Calculated properties

Substitutional magnesium on the thulium site (Mg$_{\mathrm{Tm}}$) in rubidium thulium oxide RbTmO$_2$ in #166 (in the growth regime where the defect forms most readily) was studied in r2SCAN with HSE06 band edges, where its formation energy with the Fermi level at midgap equals 0.28 eV.